DFT results

- trigonal Al₃Ni₂Co in P3̄m1, Al-site Zn (Zn_Al) (next to 2 Co and 6 Ni), 1 in 18: PET-OMat-S (machine-learned potential) substitution energy E_sub 0.81 eV
- monoclinic Sc₂Sb₂SeTe₅ in Cm, Sc-site Si (Si_Sc) (next to 1 Sb, 1 Sc and 7 Te), 1 in 6: PBEsol substitution energy E_sub 3.32 eV
- orthorhombic HCu₂PO₅ in Pnnm, O-site Cl (Cl_O) (site 2 of 4), 1 in 20: PBE (remark: doubtful) substitution energy E_sub 1.24 eV
- trigonal Sn₂GeSeTe₂ in P3m1, Te-site Bi (Bi_Te) (6-fold site), 1 in 8: PET-OMAD-S (machine-learned potential) substitution energy E_sub 0.89 eV
- monoclinic Sc₇YN₈ in P2/m, N-site O (O_N) (site 2 of 4), 1 in 16: PBE (remark: doubtful: it includes the strain energy of another functional's geometry) substitution energy E_sub -2.91 eV
- Y2ScInN4 in P2/m, Zr substituting for Y (site 1 of 2), 1 in 8: PBEsol (remark: doubtful) substitution energy E_sub -0.12 eV
- trigonal ordered Ge₀.₇₅Si₀.₂₅ in P3m1, Ge-site P (P_Ge) (site 5 of 9), 1 in 27: PBEsol substitution energy E_sub 0.32 eV
- rhombohedral Bi₃Pt₂Sb in R3̄, Sb-site Cd (Cd_Sb), 1 in 4: PBEsol substitution energy E_sub 1.15 eV
- MgCuSn in F-43m, Al substituting for Mg, 1 in 8: AM05 (remark: doubtful: it includes the strain energy of another functional's geometry) substitution energy E_sub 0.24 eV
- trigonal AlIn₂N₃ in P3m1, Al-site Ge (Ge_Al) (site 2 of 2), 1 in 6: PBE (remark: doubtful: it includes the strain energy of another functional's geometry) substitution energy E_sub 3.03 eV
- trigonal AlGaInP₃ in P3m1, Al-site Zn (Zn_Al) (site 1 of 2), 1 in 6: LDA substitution energy E_sub 1.29 eV
- RbCd4As3 in R-3m, Se substituting for As (8-fold site), 1 in 12: r2SCAN (remark: doubtful: it includes the strain energy of another functional's geometry) substitution energy E_sub -0.30 eV